DFT results

Task: estimate the PBEsol on HSE06 geometries result for an iron dopant on a silicon site (FeSi) in 3C-SiC (F4̄3m, No. 216) (3C polytype, charge 0, spin 2, about C3v symmetry, nucleus: Si with 4 C at 1.88 to 1.89 Å, 3.07 Å from the atom with the most spin, mean of 3 alike) (remark: may be spin-contaminated; the isotropic part lacks core polarization).
Answer: isotropic ²⁹Si hyperfine coupling a -4.97 MHz and axial ²⁹Si hyperfine coupling b (A∥ = a + 2b) -0.66 MHz